DFT results

At the DFT (PBEsol) level, a 2D sheet of Hf3S4Se2SnTe2 (remark: doubtful: it includes the strain energy of another functional's geometry) shows an energy of mixing from Sn2S2SeTe and Hf2S2SeTe as such sheets of 18.00 meV/atom.